According to r2SCAN, B migration along the hcp Ru (10$\bar{1}$1)[1$\bar{2}$10] symmetric tilt GB (remark: this method missed its lab check) has an excess energy of B on a substitutional site over the most favorable B configuration there of 0.38 eV and a relative energy of interstitial B, referenced to the most stable B state there of 0.00 eV.